Calculated properties

According to LDA, Sb solute in Cu under −0.8 GPa at T = 445 °C (remark: positive pressure is hydrostatic tension) has a barrier height of the exchange jump of 0.492 eV, a relaxation volume per solute atom of 11.0 Å³, an attempt frequency ν<sub>0</sub> of 3.57 THz and a log₁₀ D<sub>solute</sub> (cm²/s) of -13.96.